DFT results

HSE06 hybrid DFT run on o-HfO₂ (Pca2₁, #29), C_O-La_Hf complex, lowest-energy structure taken separately for each charge (remark: the supercell may bias an open shell's anisotropy; a charge isn't stable at this strain; not checked against measurements) finished: ε(0/-1) − E_VBM at +2% biaxial (001) strain = 3.384 eV, CTL (0/-1) referenced to the valence band edge at +1% strain, uniaxial loading along [100] = 3.309 eV
HSE06 hybrid DFT run on ordered Hf₀.₅Zr₀.₅O₂ (Pc, #7), Al_Hf-W_Hf complex, ordered alloy, lowest-energy configuration for each charge state (remark: the supercell may bias an open shell's anisotropy; it may have changed its form; not checked against measurements) finished: ε(+1/0) − E_VBM at +2% biaxial (001) strain = 3.451 eV